Cd4HgSTe4 in R3m
functional: PET-OMAD-S (machine-learned potential)
minimum optical phonon frequency ω_min at the Γ point (imaginary modes negative): 17.58 cm-1
average lattice thermal conductivity at 300 K: 1.087 W/mK
κL perpendicular to c at 300 K: 1.206 W/mK
mean κ_lat of the monoisotopic crystal at T = 300 K: 1.095 W/mK

Ta6Ge2P in P-62m
functional: DFT (PBEsol)
minimum optical phonon frequency ω_min at the Γ point (imaginary modes negative): 63.20 cm-1